Calculated properties

Within a mean-field microkinetic model on optB88-vdW//rev-vdW-DF2 (worse than guessing on published processes), a thermal MoCl<sub>5</sub>–SiH<sub>4</sub> ALD cycle for MoSi<sub>2</sub> on the Mo/Si-terminated (110) face of tetragonal MoSi<sub>2</sub> (doses: 10 Pa for 2 s then 100 Pa for 10 s, with 5 s purges) (remark: this model missed its lab check; some by-products' volatility is assumed; a dose's limit may be the assumed depth at some temperatures) is found to have a T<sub>min</sub> of the ALD window (scan range 50–400 °C) of 250 °C and a highest temperature of the ALD window, scanned from 50 to 400 °C of 400 °C.